Calculated properties

r2SCAN meta-GGA predicts that intermetallic Mg₂RuAl₃ (space group P6₃/mmc) has an average Bader charge of Mg of 1.58 e, an average Bader charge of Ru of -4.45 e and an average Bader charge of Al of 0.43 e.

r2SCAN+rVV10 gives Ba₂InTeS₅ (space group Cmc2₁) an average Bader charge of Ba of 1.50 e, an average Bader charge of In of 1.29 e, an average Bader charge of Te of 0.91 e and an average Bader charge of S of -1.04 e.

r2SCAN meta-GGA predicts that intermetallic Sr₃Au₄Al₄ (space group I4̄3m) has an average Bader charge of Sr of 1.40 e, an average Bader charge of Au of -2.57 e and an average Bader charge of Al of 1.52 e.

r2SCAN meta-GGA predicts that the strontium tin sulfide Sr₂SnS₅ (space group P2₁2₁2) has an average Bader charge of Sr of 1.55 e, an average Bader charge of Sn of 1.64 e and an average Bader charge of S of -0.95 e.

r2SCAN meta-GGA predicts that intermetallic AgGa₂Al (space group P3m1) has an average Bader charge of Ag of -0.12 e, an average Bader charge of Ga of -0.18 e and an average Bader charge of Al of 0.48 e.

r2SCAN meta-GGA gives intermetallic Y₂RuRh (space group P4/mmm) an average Bader charge of Y of 1.55 e, an average Bader charge of Ru of -1.59 e and an average Bader charge of Rh of -1.52 e.

r2SCAN+U gives Fe-langasite Sr₃Fe₃SbSi₂O₁₄ an average Bader charge of Sr of 1.68 e, an average Bader charge of Fe of 1.89 e, an average Bader charge of Sb of 3.08 e, an average Bader charge of Si of 3.30 e and an average Bader charge of O of -1.46 e.

r2SCAN+rVV10 gives the potassium gallium telluride KGaTe₂ (space group C2/c) an average Bader charge of K of 0.82 e, an average Bader charge of Ga of 0.72 e and an average Bader charge of Te of -0.77 e.